First-principles data

We ran r2SCAN+rVV10 on tetragonal P4mm PbTiO3 (001) grown on a SrO-terminated SrRuO3(001) bottom electrode and capped with an Au(001) top electrode, in short circuit (17 cation planes thick, ending in TiO2, cubic perovskite SrRuO3 and fcc Au strained to fit the film, abrupt single-domain model, polarized away from the top interface, planes counted from the interface that the polarization points away from) (remark: not checked against measurements; the top electrode is strained by up to 5.7%) and found that its mean Bader charge per cation in cation plane 7 is 2.32 e, its mean Bader charge per cation in cation plane 8 is 1.44 e, its mean Bader charge per cation in cation plane 9 is 2.32 e, its mean Bader charge per cation in cation plane 10 is 1.44 e, its mean Bader charge per cation in cation plane 11 is 2.32 e and its mean Bader charge per cation in cation plane 12 is 1.43 e.
We ran r2SCAN+rVV10 on a shorted capacitor of wurtzite Al0.67Sc0.33N (0001) between Ti-ended TiN(111) electrodes (8 cation planes thick, ordered alloy with zigzag chains of the rarer cation, rock-salt TiN strained to fit the film, abrupt single-domain model, polarized from bottom to top, with one added N atom in the layer of cation plane 7 from the bottom, one per 55 Å², neutral cell, planes counted from the interface that the polarization points away from) (remark: not checked against measurements; the electrode is strained by up to 5.6%; the defect may be spread over several sites) and found that its mean Bader charge per cation in cation plane 7 is 2.22 e and its mean Bader charge per cation in cation plane 8 is 1.71 e.
We ran r2SCAN+rVV10 on a shorted capacitor of tetragonal (P4mm) PbTiO3 (001) between Al(001) electrodes (16 cation planes thick, ending in TiO2 below and PbO above, fcc Al strained to fit the film, abrupt single-domain model, polarized toward the top interface, planes counted from the interface that the polarization points away from) (remark: not checked against measurements) and found that its mean Bader charge per cation in cation plane 7 is 2.28 e, its mean Bader charge per cation in cation plane 8 is 1.42 e, its mean Bader charge per cation in cation plane 9 is 2.28 e, its mean Bader charge per cation in cation plane 10 is 1.42 e, its mean Bader charge per cation in cation plane 11 is 2.28 e and its mean Bader charge per cation in cation plane 12 is 1.42 e.
When the short-circuited W(110)/Pca2_1-Hf0.5Zr0.5O2(001)/W(110) heterostructure (8 cation planes thick, ordered alloy, bcc W strained to fit the film, abrupt single-domain model, polarization counted from cubic fluorite, with Mo in place of the metal of the electrode's first plane at its top interface, polarized away from the top interface, planes counted from the interface that the polarization points away from) is calculated with r2SCAN+rVV10 (remark: not checked against measurements), the mean Bader charge per cation in cation plane 7 is 2.66 e and the mean Bader charge per cation in cation plane 8 is 2.29 e.
We ran r2SCAN+rVV10 on a shorted capacitor of wurtzite Al0.67Sc0.33N (0001) between Pt(111) electrodes (8 cation planes thick, ordered alloy with zigzag chains of the rarer cation, fcc Pt strained to fit the film, abrupt single-domain model, with Ta in place of the metal of the electrode's first plane at its top interface, polarized away from the top interface, planes counted from the interface that the polarization points away from) (remark: not checked against measurements; an electrode reconstructed) and found that its mean Bader charge per cation in cation plane 7 is 2.23 e and its mean Bader charge per cation in cation plane 8 is 2.18 e.
We ran r2SCAN+rVV10 on a shorted capacitor of tetragonal (P4mm) PbZr0.5Ti0.5O3 (001) between Rh(001) electrodes (17 cation planes thick, ending in (Zr,Ti)O2, ordered alloy, fcc Rh strained to fit the film, abrupt single-domain model, planes counted from the interface that the polarization points away from) (remark: not checked against measurements; the electrode is strained by up to 6.0%) and found that its mean Bader charge per cation in cation plane 7 is 2.46 e, its mean Bader charge per cation in cation plane 8 is 1.40 e, its mean Bader charge per cation in cation plane 9 is 2.46 e, its mean Bader charge per cation in cation plane 10 is 1.40 e, its mean Bader charge per cation in cation plane 11 is 2.46 e and its mean Bader charge per cation in cation plane 12 is 1.40 e.
When a shorted capacitor of polar (Pca21) HfO2 (001) between Si-ended WSi2(001) electrodes (8 cation planes thick, tetragonal WSi2 strained to fit the film, abrupt single-domain model, polarization counted from cubic fluorite, polarized from bottom to top, with one O moved from the film's outermost layer into the electrode at the bottom interface, one per 52 Å², neutral cell, planes counted from the interface that the polarization points away from) is calculated with r2SCAN+rVV10 (remark: not checked against measurements), the mean Bader charge per cation in cation plane 7 is 2.65 e and the mean Bader charge per cation in cation plane 8 is 2.40 e.
We ran r2SCAN+rVV10 on the short-circuited Mo(110)/Pca2_1-Hf0.5Zr0.5O2(001)/Mo(110) heterostructure (8 cation planes thick, ordered alloy, bcc Mo strained to fit the film, abrupt single-domain model, polarization counted from cubic fluorite, polarized from bottom to top, with one added O atom between cation planes 1 and 2 from the bottom, one per 79 Å², neutral cell, planes counted from the interface that the polarization points away from) (remark: not checked against measurements; the defect may be spread over several sites) and found that its mean Bader charge per cation in cation plane 7 is 2.66 e and its mean Bader charge per cation in cation plane 8 is 2.29 e.
When a capacitor stack at 0 V (film: wurtzite AlN (0001), both electrodes: Ru (0001)) (8 cation planes thick, hcp Ru strained to fit the film, abrupt single-domain model, with 1 N added for each outermost cation at its top interface, polarized toward the top interface, planes counted from the interface that the polarization points away from) is calculated with r2SCAN+rVV10 (remark: not checked against measurements), the mean Bader charge per cation in cation plane 7 is 2.40 e and the mean Bader charge per cation in cation plane 8 is 2.40 e.